| Formula | Space group | Case | Functional | Remark | Result |
|---|---|---|---|---|---|
| amorphous In-Ga oxide (In:Ga = 2:1) | - | O atom (bonded to 2 In and 1 Ga at 1.86 to 2.14 Å) (the higher in coupling of 2 such), defect-free, quenched sample 2 | LAK on r2SCAN geometries | such values missed their lab check; a learned potential made the glass | ¹⁷O quadrupole coupling constant (C_Q) 5.31 MHz |
| aqueous-phase H2O2 oxidation of the Si-Si bond in SiH(OH)-Si on a silicon (100) surface modeled by an edge of a ten-atom silicon cage with H termination | - | microsolvated by 3 additional H2O, c(etchant) = 1 mol/L, oxidation in multiple steps | PBE0-D3(BJ)/SMD//B3LYP-D4 | this method missed its lab check; in ωB97M-V/SMD it lies below a neighboring minimum, so is no barrier from that side | G_rel of the Si–O bond-forming, H-transfer transition state TS1 (25 °C, zero at separated reactants) 68.6 kJ/mol |
| gaseous OsO2Cl⁺ | - | singlet, cation of: chlorodioxoosmium | ωB97X-D3(BJ) | - | energy of zero-point vibrations 0.208 eV |
| Nb | Im-3m | exchange of a solute Si atom with a neighboring Nb vacancy, jump vector (0.5, 0.5, 0.5) in fractional coordinates, jump length 2.86 Å | RPBE + a wind-force scattering model | the same calculation in r2SCAN missed its lab check; its sign is often wrong in transition metals | K (= Z*w·ρ, j ∥ jump direction, negative along the electron flow) 73 micro-ohm cm |